gas-phase dissociative electron capture by [CuI]2 to give CuI and the CuI⁻ anion; ωB97M-V//ωB97X-D3(BJ) (remark: not checked against measurements); thermochemical threshold E_th(0 K): 1.00 eV
the gas-phase dissociative ionization e⁻ + SbH2(NH2) → SbH(NH2)⁺ + H + 2 e⁻; PBE0-D3(BJ)//ωB97X-D3(BJ) (remark: not checked against measurements); thermochemical threshold E_th(0 K): 9.88 eV
the gas-phase dissociative electron attachment e⁻ + BMe(NH2) → BMe + NH2⁻; PBE0-D3(BJ)//ωB97X-D3(BJ) (remark: not checked against measurements); thermochemical threshold E_th(0 K): 4.28 eV
gas-phase dissociative ionization e⁻ + NiCp → Ni⁺ + Cp + 2 e⁻; CCSD(T)//ωB97X-D3(BJ) (remark: not checked against measurements); thermochemical threshold E_th(0 K): 10.86 eV
the gas-phase dissociative ionization e⁻ + ScI2(OH) → ScI(OH)⁺ + I + 2 e⁻; CCSD(T)//ωB97X-D3(BJ) (remark: not checked against measurements); thermochemical threshold E_th(0 K): 10.32 eV
the gas-phase ion-pair formation e⁻ + GeCl3(OiPr) → GeCl2(OiPr)⁺ + Cl⁻ + e⁻; B2GP-PLYP-D3(BJ)//ωB97X-D3(BJ) (remark: not checked against measurements); thermochemical threshold E_th(0 K): 8.12 eV
gas-phase dissociative electron attachment e⁻ + MoO(OMe) → Mo(OMe)⁻ + O; CCSD(T)//ωB97X-D3(BJ) (remark: not checked against measurements; some of this molecule's thresholds have a large triples correction); thermochemical threshold E_th(0 K): 6.10 eV
gas-phase dissociative electron attachment e⁻ + InMe2(OtBu) → InMe(OtBu) + CH3⁻; r2SCAN-D4//ωB97X-D3(BJ) (remark: not checked against measurements); thermochemical threshold E_th(0 K): 2.43 eV
dissociative electron attachment to gas-phase GeHCl yielding GeH⁻ + Cl; B2GP-PLYP-D3(BJ)//ωB97X-D3(BJ) (remark: not checked against measurements); thermochemical threshold E_th(0 K): 2.92 eV
gas-phase dissociative electron attachment e⁻ + InCl2(OtBu) → InCl2⁻ + OtBu; PBE0-D3(BJ)//ωB97X-D3(BJ) (remark: not checked against measurements); thermochemical threshold E_th(0 K): -0.37 eV
gas-phase dissociative electron attachment e⁻ + AlMe2(GeH3) → AlMe2⁻ + GeH3; B2GP-PLYP-D3(BJ)//ωB97X-D3(BJ) (remark: not checked against measurements); thermochemical threshold E_th(0 K): 2.19 eV
gas-phase dissociative ionization e⁻ + GeMe3(OSiMe3) → GeMe2(OSiMe3) + CH3⁺ + 2 e⁻; PBE0-D3(BJ)//ωB97X-D3(BJ) (remark: not checked against measurements); thermochemical threshold E_th(0 K): 13.34 eV
dissociative electron attachment to gas-phase AsOCl₃ yielding AsCl₃⁻ + O; CCSD(T)//ωB97X-D3(BJ) (remark: not checked against measurements); thermochemical threshold E_th(0 K): 1.41 eV
the gas-phase dissociative electron attachment e⁻ + W(O)H → WH + O⁻; B2GP-PLYP-D3(BJ)//ωB97X-D3(BJ) (remark: not checked against measurements); thermochemical threshold E_th(0 K): 6.00 eV
ion-pair production in the gas phase (e + WF₄(OH) → WF₃(OH)⁺ + F⁻ + e); ωB97M-V//ωB97X-D3(BJ) (remark: not checked against measurements); thermochemical threshold E_th(0 K): 9.80 eV
dissociative electron ionisation of an isolated AsS molecule into As⁺, neutral S and 2 outgoing electrons; B2GP-PLYP-D3(BJ)//ωB97X-D3(BJ) (remark: not checked against measurements; an atom's spin-orbit lowering may be too small); thermochemical threshold E_th(0 K): 13.60 eV